Calculations on Fm-3m Ir2P(110) grown on P2_1/m MoTe2(001) with r2SCAN+rVV10 yield a work of separation W_sep of 1.21 J/m2, a closest atomic contact across the interface of 2.57 Å and a ΔΦ (film relative to the substrate) of 0.37 eV.
Calculations on the AgNbO3–Ca0.5Ba0.5SnO3 heterointerface (substrate: Ca0.5Ba0.5SnO3(001)) with a dielectric-dependent hybrid + spin-orbit coupling (remark: this method failed a lab check: barrier for electrons) yield a CBO (second layer relative to the first layer) of 0.535 eV.
Calculations on I4_1/amd TiO2(112) grown on Fm-3m Pt(100) with r2SCAN+rVV10 (remark: this method missed its lab check) yield a bulk static dielectric constant of the film material along the film normal of 50.9 and a bulk ε_∞ of the film material along the surface normal of 6.07.
Calculations on the BN(0001) (layered boron nitride structure)/Al(001) interface with r2SCAN+rVV10 with HSE06 band edges yield a φ_Bn of 3.25 eV.
With r2SCAN+rVV10, we obtain for P4_2/mnm TaO2(100) grown on P6_3/mmc AuSn(0001) a closest atomic contact across the interface of 2.58 Å and a ΔΦ (film relative to the substrate) of -0.16 eV.
Calculations on NiSi2 on Si(111), with segregated S with r2SCAN with HSE06 band edges (remark: this method failed its lab check) yield a φ_Bn of 0.32 eV and a φ_Bp of 0.80 eV.
With r2SCAN with HSE06 band edges, we obtain for a Be3Mo/amorphous SiO2 gate stack (remark: a learned potential made the glass; doubtful) a φ_Bp of 5.478 eV.
With r2SCAN meta-GGA, we obtain for IrSi deposited on 3C-SiC(110) a γ_int of 1.65 J/m2.
With r2SCAN meta-GGA, we obtain for V2AlC deposited on SiGe(001) a γ_int of 0.80 J/m2.
With r2SCAN meta-GGA, we obtain for the amorphous La0.6Nb0.4O1.9/GaN interface (remark: a learned potential made the glass) a density ρ of the insulating film of 5.578 g/cm^3 and a high-frequency dielectric constant of the insulator of 4.333.
Calculations on amorphous Y0.8Sr0.2O1.02N0.25 on GaN with r2SCAN with hybrid band edges (remark: a learned potential made the glass; this method failed a lab check: barrier for electrons) yield a CBO (insulator relative to the semiconductor) of 0.687 eV.
Calculations on P2/c GdTaO4(001)/R-3m NaHF2(11-20) with r2SCAN+rVV10 with HSE06 band edges (remark: 4f levels left out) yield a VBO (film relative to the substrate) of 2.34 eV and a CBO (film relative to the substrate) of -1.47 eV.
Calculations on HfRh3 on InAs(001) with r2SCAN with HSE06 band edges (remark: this method failed its lab check) yield a φ_Bn of -0.22 eV and a φ_Bp of 0.46 eV.
With r2SCAN+rVV10 with HSE06 band edges, we obtain for I4_1/a CaMoO4(001)/Pnma Sr2Sn(100) a VBO (film relative to the substrate) of -4.54 eV and a CBO (film relative to the substrate) of -0.24 eV.
Calculations on MoIr deposited on 3C-SiC(110) with r2SCAN meta-GGA yield a γ_int of 2.29 J/m2.
With HSE06 + spin-orbit coupling, we obtain for the Zn0.9375Mg0.0625S0.25Se0.625Te0.125–Zn0.75Hg0.25S heterointerface (substrate: ZnSe(001)) a CBO (second layer relative to the first layer) of -0.457 eV, a VBO (first layer relative to the second layer) of 0.403 eV, a calculated band gap of the first layer of 2.206 eV and a calculated band gap of the second layer of 2.152 eV.
Calculations on interstitial fluorine at a graded SiO2/Si(001) interface (1.69 x 10^14 cm^-2) with r2SCAN meta-GGA (remark: another sort of site lies lower; a nearly equal site gives another shift; an idealized interface; this method failed its lab check) yield a dopant segregation energy (interface minus Si bulk) of -1.46 eV and a dopant-induced potential step at the SiO2/Si interface (positive when SiO2 bands rise relative to Si) of 0.13 eV.
Calculations on P6_3/mmc CuAlO2(10-10)/Pnnm RuP2(101) with r2SCAN+rVV10 with HSE06 band edges yield a VBO (film relative to the substrate) of -1.40 eV and a CBO (film relative to the substrate) of 1.05 eV.
With r2SCAN meta-GGA, we obtain for a-SiO2/largely crystalline HfO2 with a layer of (La,Sm)O_x, La:Sm = 75:25 (remark: a learned potential made the glass) a threshold voltage shift of -0.629 V, a thickness increase of 2.916 Å and an energy relative to the crystalline oxide, normalised per cation of -0.456 eV.
With r2SCAN with HSE06 band edges, we obtain for ZrAl3 deposited on SiGe(110) (remark: this method failed its lab check) a φ_Bn of 0.29 eV and a φ_Bp of 0.75 eV.
Calculations on the HfC(001) (rock salt structure)/AgMg(110) interface with r2SCAN+rVV10 yield a work of separation W_sep of 1.71 J/m2, a W_adh (upper limit 2 × metal surface energy) of 1.71 J/m2, a Young contact angle θ_Y of 55 degrees and an interfacial spacing d of 2.38 Å.
With r2SCAN meta-GGA, we obtain for Os deposited on Ge(110) a γ_int of 1.85 J/m2.
With r2SCAN+rVV10 with HSE06 band edges, we obtain for P4/nmm BaHBr(001)/R-3m YOF(0001) a VBO (film relative to the substrate) of 1.71 eV and a CBO (film relative to the substrate) of -0.87 eV.
Calculations on the WSi2(110)–1L antimonene interface with r2SCAN+rVV10 with HSE06 band edges (remark: the sheet didn't stay whole; this method failed a lab check: a barrier's change between two contacts, against spectra) yield a φ_Bn of 0.798 eV and a φ_Bp of 0.671 eV.